First-principles data

Q: What does r2SCAN give for a neutral calcium vacancy defect (next to 1 Al, 6 Ca and 7 Mg) in Ca6Mg5Al [C2/m, #12] (simulation box of 24 atoms)?
A: The density of electronic states g(E) within roughly 0.4 eV on either side of the Fermi level is 0.710 states/eV per atom.

Task: estimate the PET-OMAD-S (machine-learned potential) result for α-yttrium fluorosulfide(100) surface (9.3 Å thick film).
Answer: surface energy σ 0.87 J/m^2